Simulation summary

compound; space group; system; experiment; method; remark; result
SiGeN2O; P21; -; -; LDA; -; mean atomic volume 12.6 Å3/atom
(010) CoV2Se4 surface; C2/m; thickness t = 6.7 Å; -; LDA; -; calculated electronic band gap 0.00 eV
Ti3MoN2; Imm2; -; -; r²SCAN; -; "lattice constant a 4.171 Å; length of lattice vector b 4.175 Å; c lattice constant 8.592 Å; calculated density 5.940 g/cm³; mean NN distance 2.026 Å; shortest interatomic distance d_min 1.983 Å"
Mg4SnSiO8; F-43m; -; -; r²SCAN; -; "calculated width of the largest electronic gap close to EF 3.643 eV; calculated energy separation between the highest filled and lowest empty states 3.643 eV"
CdGeAs2; -; (110)-oriented film, thickness t ≈ 8 Å (ordered-cell indices), N substitution at the outermost As sites; -; PBEsol; -; ionization energy 4.97 eV
(010) TiSi surface; Cmmm; thickness t = 10.3 Å; -; SCAN; -; work function φ 3.68 eV
Pt3SSe5; -; neutral Pt vacancy (next to 2 S and 4 Se) in a sheet, 27-atom cell; -; LDA; -; "thickness between the outermost atoms 2.733 Å; average outward movement of the atoms coordinating the defect site -0.310 Å; maximum host-atom displacement 2.141 Å"
GeSiC; P3m1; -; -; PBE; -; DOS within ~0.2 eV of EF 0.208 states/eV per atom
fcc Pd; -; substitutional zinc impurity, 1 in every 27 substituted; -; PBE; doubtful: the average over energy may be far from the value at the Fermi level itself, and can even change the other way; DOS within ~0.4 eV of EF 1.462 states/eV per atom
RbYCdAs2; Cmc21; -; -; AM05; doubtful: it includes the strain energy of another functional's geometry; E_form -0.72 eV/atom
(110) CsCl-type MgY surface; -; thickness t = 13.4 Å; -; PBE; -; "mean NN distance 3.252 Å; separation of the film's two opposite outermost atomic planes 10.90 Å; shortest interatomic distance d_min 3.206 Å"
SnGeSSe; P21/m; -; -; LDA; -; effective mass of electrons 0.20 m0
VN; F-43m; (110) surface, 4.6 Å film; -; PBE; -; DOS within ~0.2 eV of EF 0.842 states/eV per atom
ordered Hf0.4Ti0.6N; C2/m; oxygen dopant on a nitrogen site (site 1 of 3), 1 in every 15 substituted; -; AM05; -; DOS within ~0.4 eV of EF 0.384 states/eV per atom
β-Si3N4; P63/m; (0001) surface, 7.3 Å film; bulk Si3N4 (amorphous): band gap 5.0 eV (298 K); HSE06@PBE; -; calculated electronic band gap 3.26 eV
CdPbO2; P4mm; sheet, 4 layers; -; rev-vdW-DF2; doubtful; electron affinity χ 2.83 eV
TaSi2; I4/mmm; -; -; RPBE; -; "DOS within ~0.2 eV of EF 0.281 states/eV per atom; average electron speed at the Fermi level 7.569 10⁵ m/s"
VNbSe4; Cmmm; -; -; PBEsol; -; magnetic moment per atom 0.08 μ_B/atom
Ba5SrO6; C2/m; rubidium dopant on a barium site (site 1 of 3), 1 in every 10 substituted; -; PBE; doubtful: the moment doesn't fit the electron count, so bands are partly filled on this k-mesh; "total spin moment per cell 0.697 μB; max. atomic spin moment ms 0.109 μB"
4H-SiC; -; neutral silicon on the carbon site (site 1 of 2), 32-atom cell, C-rich growth conditions; -; PBEsol; -; E_form 5.20 eV
YLuO3; R32; neutral vacancy on the oxygen sublattice (site 1 of 2), 30-atom simulation cell; -; PBE; -; "average outward movement of the atoms coordinating the defect site 0.041 Å; maximum host-atom displacement 0.073 Å"
hexagonal MnCoGe; P63/mmc; (11-20) surface, 4.1 Å film; -; PBEsol; -; work function φ 4.50 eV
(11-20) WC-type TaN surface; -; thickness t = 4.4 Å; -; PBE; -; "mean NN distance 2.118 Å; separation of the film's two opposite outermost atomic planes 2.787 Å; shortest interatomic distance d_min 2.072 Å"
(11-20) wurtzite GaSb surface; -; thickness t = 6.4 Å; -; LDA; -; "mean NN distance 2.606 Å; separation of the film's two opposite outermost atomic planes 4.732 Å; shortest interatomic distance d_min 2.590 Å"